Computed values

BeThN (space group No. 63) / DFT (r2SCAN) / ΔEf -1.17 eV per atom
Bi14O20(SO4) (space group No. 8), (0 2 1) surface / DFT (r2SCAN) / surface energy per unit area 0.26 J/m²
Sn8Ge56Cl (space group No. 111), spin-unpolarized / DFT (r2SCAN) / atomic volume 24.4 Å³ per atom
Ca3Mn2Ir2O12 (space group P1), (1-10) surface / DFT (r2SCAN) / surface energy per unit area 1.11 J/m²
Ga4Sb3As (space group No. 121), aluminum interstitial (Al(i)) / the study of a defect (r²SCAN+rVV10, against HSE06's band edges) / mid-gap defect formation energy in the most favourable chemical-potential limit 2.65 eV / interstitial E_f at EF = Eg/2 (elemental chemical potential) 2.31 eV
Ti8SnSi7 (space group P-1) / DFT (r2SCAN) / ΔEf -0.68 eV per atom
MgZnS2 (space group Pna21) / DFT (r2SCAN) / donor level depth EC − ED (hydrogenic model) 70.0 meV / effective donor Bohr radius aD 14.0 angstrom / static permittivity εs in the screened Coulomb potential of a point charge 7.4
tetragonal SiS2 (space group I-42d), Nb on Si's site / the study of a defect in DD-RSH-CAM (with r²SCAN's lattice and size correction) / donor level below the CBM (DD-RSH-CAM) 3.21 eV / DD-RSH-CAM acceptor transition level of the defect relative to the valence band maximum 3.24 eV / distance of the deepest charge transition level from the closer band edge, calculated with DD-RSH-CAM 1.78 eV